* gaseous FeBr(CO)4⁺, singlet, cation of: bromotetracarbonyliron: ωB97X-D3(BJ) (remark: a ground state's spin is unsure) Fe–Br separation 2.279 Å, min. Fe-C distance (centre to ligand) 1.835 Å, longest Fe(center)–C(ligand) distance 1.909 Å, min ∠Br-Fe-C 85 °, max. bond angle Br-Fe-C 160 °, min ∠C-Fe-C 93 °
* Ta(110) under 3% of biaxial compression: r2SCAN+rVV10 work function Φ 5.1 eV
* MgO (Fm-3m), Ni on Mg's site: HSE06 (remark: this method missed its lab check on levels) PL FWHM (300 K, hole capture, initial charge -1) 0.79 eV
* CF4 adsorbed on bare NiAl(110), coverage 1.08 per nm², intact: r2SCAN+rVV10 (remark: this method missed its lab check) energy of adsorption, negative when adsorption is favorable -0.17 eV
* Pca21-phase HfO2 with silicon on 6.25% of its cation sites and charge-uncompensated vacancies on 1.56% of its O sites, no applied stress, Hf30Si2O63 quasirandom supercell (one configuration), homogeneous reversal via polar-spacer layer interchange: r2SCAN+rVV10 (remark: not checked against measurements; another path to the same state is lower) activation barrier for ferroelectric switching 63.1 meV per formula unit
* δ′-dititanium nitride, cell and coordinates from the r²SCAN meta-GGA: r²SCAN specific Sharvin conductance, (001) plane 0.334 ×10¹⁵ S/m², specific Sharvin conductance, (100) plane 0.438 ×10¹⁵ S/m², specific Sharvin conductance, (110) plane 0.467 ×10¹⁵ S/m², specific Sharvin conductance, (101) plane 0.431 ×10¹⁵ S/m², specific Sharvin conductance, (111) plane 0.456 ×10¹⁵ S/m²
* gas-phase dissociative electron attachment e⁻ + AlMe2 → AlMe + CH3⁻: B2GP-PLYP-D3(BJ)//ωB97X-D3(BJ) (remark: not checked against measurements) thermodynamic threshold (T = 0 K) 1.90 eV
* electron-impact dissociative attachment of RuHCl2 gas forming RuCl2 and H⁻: CCSD(T)//ωB97X-D3(BJ) (remark: not checked against measurements) thermodynamic threshold (T = 0 K) 1.57 eV
* zirconium disilicide (ZrSi2) (No. 63), 0.2 at% Si above stoichiometry: r2SCAN + transition-state theory with r2SCAN vibrations (remark: this method missed its lab check on diffusion in compounds; a lower path may exist) -d ln D/d(1/k_BT) at 300 °C, D being the net-transport (not tracer) diffusivity of Si along a 3.02 eV, log10 of the mass-transport (non-tracer) diffusion coefficient of Si along the a axis in cm²/s at 100 °C -40.3, log10 of the mass-transport (non-tracer) diffusion coefficient of Si along the a axis in cm²/s at 300 °C -26.0, log10 of the mass-transport (non-tracer) diffusion coefficient of Si along the a axis in cm²/s at 400 °C -22.1, Arrhenius prefactor of the a-axis net-transport (non-tracer) diffusivity of Si 3 cm²/s, activation volume of the non-tracer, net-transport diffusivity of Si in the [100] direction 1.21 atomic volumes
* reaction Ru(EtCp)2* → Ru(EtCp)* + (EtCp)* on Ru(0001) precovered with 10.1 H per nm², supercell area of 1.59 nm²: harmonic transition-state theory on r2SCAN+rVV10//rev-vdW-DF2 (remark: the same calculation in rev-vdW-DF2 missed its lab check on clean surfaces' barriers; the search may have missed a lower arrangement of the layer; any barrier to entering the layer is left out; DFT didn't follow the whole path; may be too fast, as any rise to the separated fragments isn't counted) log10 of the reactive sticking coefficient at 300 °C, neglecting site blocking by the layer -3.4
* amorphous Al2O3 surface with F at an areal density of 7.2 atoms/nm², surface Al atom (bonded to 4 O and F, and to Cl of the adsorbate; 1.7 Å below the adsorbate-free surface's top heavy atom) beside intact adsorbed ZrCl4, surface concentration Γ = 0.90 nm⁻²: PBEsol ΔSCF on r2SCAN+rVV10 geometries (remark: its lab check passed, but had no case like this; one small patch, and a learned potential made the glass; the surface is metastable, as it has a lower form; its calibration, in a metal, may not carry over; a bond of the surface opens) Al 2p3/2 core-electron binding energy (CEBE) from the adsorbate-free substrate's vacuum level on a scale anchored to one measured line 81.29 eV
* titanium disilicide (TiSi2) (No. 70), Ru in solid solution, rich limits from the elemental reference phases or the onset of spontaneous vacancy formation, neglecting secondary compound phases: RPBE on r2SCAN geometries (remark: not checked against measurements) equilibrium E_a for interstitial diffusion from the ground-state site, Ti-rich 2.26 eV, equilibrium E_a for interstitial diffusion from the ground-state site, Si-rich 3.81 eV
* Y-doped zinc-blende GaN (4.17% of cations replaced), zero pressure, one Ga46Y2N48 SQS: PBEsol (remark: the same calculation in HSE06 missed its lab check) calculated band gap (counting any defect levels) 1.8 eV
* the gas-phase ligand exchange ScCl3 + AlH(CH3)2 → ScHCl2 + Al(CH3)2Cl: collision-limit rate theory on CCSD(T)//ωB97X-D3(BJ) (remark: not checked against measurements; no saddle was found, and the real rate may be far lower; the pair may be trapped as a complex) common logarithm of an upper bound on the second-order rate coefficient in cm³ molecule⁻¹ s⁻¹ at 100 °C in the infinite-pressure limit -16.1, common logarithm of an upper bound on the second-order rate coefficient in cm³ molecule⁻¹ s⁻¹ at 200 °C in the infinite-pressure limit -14.5, common logarithm of an upper bound on the second-order rate coefficient in cm³ molecule⁻¹ s⁻¹ at 300 °C in the infinite-pressure limit -13.4, common logarithm of an upper bound on the second-order rate coefficient in cm³ molecule⁻¹ s⁻¹ at 400 °C in the infinite-pressure limit -12.6
* amorphous form of InGaZnO4, In atom (neighbours O at 2.08, 2.12, 2.21 and 2.23 Å; nearest metal Zn at 2.84 Å; 1.8 Å from the defect) with the most spin in its sphere at an O vacancy (charge +1; the missing O was bonded to 3 In and 1 Zn; nearest metals In at 1.8 Å, Zn at 1.9 Å, In at 2.5 Å, In at 2.6 Å and Ga at 3.5 Å): LAK on r2SCAN geometries (remark: a learned potential made the glass; this form is never the stable one in HSE06) l = 0 component of the spin population in the atom's PAW augmentation sphere 0.106 electrons, p-electron spin moment of the atom within its PAW sphere 0.104 electrons, on-site d spin population (PAW sphere) 0.005 electrons
* polar orthorhombic (Pca21) HfO2 with La on 6.25% of the cation sites and Mo on 3.12% of the cation sites, stress-free, one quasi-random Hf29La2MoO64 cell, uniform polarization reversal through the tetragonal structure: r2SCAN+rVV10 (remark: not checked against measurements) activation barrier for ferroelectric switching 49.7 meV per formula unit, energy offset of the reversed-polarization state from the starting state, without dopant migration -11.8 meV per formula unit, half of the polarisation reversal 2P_s along the c-axis 51.5 μC/cm²
* clean (0001) surface of cobalt, reaction Ru(EtCp)2 → Ru(EtCp)* + EtCp* (Ru(EtCp)2 = bis(ethylcyclopentadienyl)ruthenium) at a full inhibitor layer of 3-hexyne (bound by hexyne → C6H9* + ½ H2; 3.4 per nm²), supercell area 1.47 nm², p_gas = 10 Pa: transition-state theory on r2SCAN+rVV10 (remark: not checked against measurements; a surface atom is drawn up, over an unknown barrier; from a constrained structure, not a true saddle; the final products' energy is unknown; with estimated vibrations) common logarithm of the net per-site reaction rate in s⁻¹ at 150 °C, competition from other reactions ignored -66.9, common logarithm of the net per-site reaction rate in s⁻¹ at 250 °C, competition from other reactions ignored -54.4, common logarithm of the net per-site reaction rate in s⁻¹ at 350 °C, competition from other reactions ignored -45.8
* gaseous GaH3(thf)⁻, doublet, in loosely held pieces, anion of: trihydrido(tetrahydrofuran)gallium: ωB97X-D3(BJ) (remark: the ion is at best metastable) q_Hirshfeld(Ga) -0.24 e, Hirshfeld N_α − N_β for the Ga atom 0.82
* P21/c ZrO2 with 12.5% of the cations replaced by C, zero pressure, one Zr28C4O64 SQS: PBEsol (remark: not checked against measurements) orientationally averaged ε_∞ 4.87
* hexagonal wurtzite Al0.83Sc0.17N with compensating cation and N vacancies at sublattice site fractions of 4.17% and 4.17% respectively, zero stress, single Al38Sc8N46 SQS, homogeneous polarization switching via the nonpolar h-BN-like phase: LDA (remark: the same calculation in r2SCAN+rVV10 missed its lab check; real films switch at far lower fields) intrinsic coercive field from the maximum slope of the switching path, forward 11.1 MV/cm, backward intrinsic coercive field (maximum-slope estimate from the switching path) 12.2 MV/cm
* gaseous WO2Me⁻, anion of: methyldioxotungsten: ωB97M-V//ωB97X-D3(BJ) ground-state spin multiplicity (2S + 1) 1
* MeC(NMe)2* + CH3CH2OH* → MeC(NMe)(NHMe)* + CH3CH2O* on Cu(111), HMe-amd: N,N'-dimethylacetamidine, Me-amd: N,N'-dimethylacetamidinate: harmonic transition-state theory on optB88-vdW//rev-vdW-DF2 (remark: the same calculation in rev-vdW-DF2 missed its lab check on barriers) log10 of the forward reaction rate per site in s⁻¹ at unit coverages and 200 °C 12.3, log10 of the forward reaction rate per site in s⁻¹ at unit coverages and 300 °C 12.1, log10 of the forward reaction rate per site in s⁻¹ at unit coverages and 400 °C 11.9, lg(k_rev/s⁻¹) at 300 °C, site-normalised, unit coverages 11.8
* a free-standing (010) film of 6 cation layers cut from monoclinic (P21/c) HfO2, at -3% biaxial strain, bare: r2SCAN+rVV10 (remark: not checked against measurements; the k-mesh can miss a band edge) ionisation energy I (mean of top and bottom faces) 8.54 eV, χ (mean of both faces) 4.19 eV, calculated band gap (counting any surface states) 4.3 eV
* gas-phase reaction AlH2(NEtMe) → AlH(NEtMe) + H: ωB97M(2)//PBE0-D3(BJ) (remark: not checked against measurements) DH_298 (bond dissociation enthalpy) 361.4 kJ mol⁻¹